DFT results

| Formula | Symmetry | Case | Theory | Remark | Result |
|---|---|---|---|---|---|
| GaZn2Ir4Ti | P4/mmm | Mg_Ti, substituted fraction x = 1/4 | DFT-r2SCAN | - | substitution energy 2.00 eV |
| GaPO2S2 | P1 | As_P, substituted fraction x = 1/6 | r2SCAN+D4+SOC | doubtful: it includes the strain energy of another functional's geometry | substitution energy 2.44 eV |
| SrHOBr | P63mc | Cl_O, substituted fraction x = 1/8 | PBEsol+D3 | - | net spin moment of the cell 1 μB |
| ZrTi2Se6 | C2/m | sheet, 2 layers | r2SCAN+D3(BJ) | - | density of states within about 0.2 eV of the Fermi level 0.139 states/eV per atom |
| ZrRhCuIn | - | (110) film, about 9 Å thick | DFT-PBEsol | - | work function 4.04 eV |
| Zn2SSe | Pmc21 | - | DFT-PBEsol | - | mean electronic relative permittivity 6.603; long-wavelength refractive index (mean over directions) 2.570 |
| ZnMg4Sr | Pmma | Ag_Mg (next to 6 Mg, 4 Sr and 2 Zn), substituted fraction x = 1/16 | DFT-HSE06 | - | substitution energy -0.03 eV |
| Co12W2Ta | I4/m | - | PET-OMat-S (machine-learned potential) | - | elastic constant C44 148.6 GPa; highest zone-centre vibration of the computed cell 255.2 cm⁻¹; energy of mixing from TaCo4 and WCo4 in the I4/m structure -0.653 meV/atom; Poisson's ratio (Hill average) 0.286; longitudinal speed of sound in a polycrystal 5.333 km/s; transverse speed of sound in a polycrystal 2.918 km/s |
| SnMnLi2Se4 | I-4 | neutral Se_i, supercell size: 32 atoms | r2SCAN+rVV10 | - | net spin moment of the cell 0.000 μB; largest spin moment on one atom 4.428 μB |
| Bi2Sb4Se4Te5 | P1 | neutral Se_Sb (site 2 of 4), supercell size: 30 atoms | B1WC | - | calculated widest gap near the Fermi level 0.454 eV; calculated gap between filled and empty levels 0.000 eV |
| Al3Ir | P42/mnm | (100)-oriented surface, d_slab = 13.1 Å | v2-sregTM | - | density of states within about 0.2 eV of the Fermi level 0.339 states/eV per atom |
| ilmenite-type zinc metastannate | - | (11-20)-oriented surface, d_slab = 8.0 Å | DFT-HSE06 | - | ionization energy 8.06 eV |